{"formula": "BeGe20Si10N40", "sg": "Pm", "case": "(001) surface", "xc": "r2SCAN", "remark": "may be polar", "γ_surf [J/m2]": 1.8}
{"formula": "LiCaAlP₂", "sg": "P2/m, no. 10", "xc": "r2SCAN", "atomic volume [A^3/atom]": 19}
{"formula": "(010) ordered Ga₁.₅Al₀.₅O₃ surface", "sg": "Pna2₁, no. 33", "xc": "band alignment in G0W0 (on r2SCAN's bands)", "remark": "about 0.5 eV less on a face of like energy", "IP (G0W0) [eV]": 9.78, "one-shot GW electron affinity at the most stable facet [eV]": 4.06}
{"formula": "OI-HfO₂", "xc": "a search for hops corrected in HSE06 (with a learned potential, which alone relaxed some or all structures)", "copper interstitial migration energy along the most favorable pathway (HSE06) [eV]": 1.24}
{"formula": "(02-21) CoNi₃P₈ surface", "sg": "R-3, no. 148", "case": "no spin", "xc": "r2SCAN", "γ_surf [J/m2]": 1.3}
{"formula": "LaScW₃O₁₂", "sg": "P-1, no. 2", "case": "no spin", "xc": "r2SCAN", "atomic volume [A^3/atom]": 14}
{"formula": "ScHf₄TaO₁₂", "sg": "Cmm2, no. 35", "xc": "HSE06", "crystallographic density Dx [g/cm³]": 8.46, "formation energy with respect to competing phases [meV per atom]": 36}
{"formula": "(110) inverse spinel MgIn₂O₄ surface", "sg": "Imma, no. 74", "case": "slab: large", "xc": "the study of adsorption in HSE06+D4 (starting from r2SCAN's structures)", "remark": "at this coverage", "H adsorption energy (HSE06+D4) [eV]": 0.07}
{"formula": "KAgMgSnO₄", "sg": "P2₁/c, no. 14", "xc": "r2SCAN+rVV10", "calculated E_gap [eV]": 1.9}
{"formula": "Na₂CaCl₄", "sg": "Pbam, no. 55", "xc": "r2SCAN", "atomic volume [A^3/atom]": 25}
{"formula": "CaBi₂O₄", "sg": "R-3m, no. 166", "xc": "r2SCAN+U", "crystallographic density Dx [g/cm³]": 6.61, "formation energy with respect to competing phases [meV per atom]": 90}
{"formula": "CaThPd₆B", "sg": "R3m, no. 160", "xc": "r2SCAN", "heat of formation [eV/atom]": -0.8}
{"formula": "CaBiO(CO₃)F", "sg": "Pca2₁, no. 29", "xc": "r2SCAN", "crystallographic density Dx [g/cm³]": 5.79, "formation energy with respect to competing phases [meV per atom]": -11, "cohesive energy (E_coh) [eV/atom]": 5.29, "expt.": "CaBiO(CO3)F (kettnerite): density = 5.8 g/cm³"}
{"formula": "pyrochlore Y₂Ge₂O₇", "sg": "Fd-3m, no. 227", "case": "Vac(O)× center", "xc": "r2SCAN", "vacancy-induced change in total magnetic moment [Bohr magnetons]": 0.00}
{"formula": "Zr₂Sn", "sg": "P6₃/mmc, no. 194", "case": "Oᵢ center", "xc": "r2SCAN", "remark": "in a cell of 18 atoms", "binding energy Eb of one inserted O atom [eV]": 3.98, "change in cell volume induced by one extra oxygen atom [Å³]": 23.6}
{"formula": "Mn₈CoPt₇", "sg": "I4/mmm, no. 139", "xc": "r2SCAN", "crystallographic density Dx [g/cm³]": 13.44, "cohesive energy (E_coh) [eV/atom]": 5.05, "DOS(EF) [per eV per atom]": 0.30}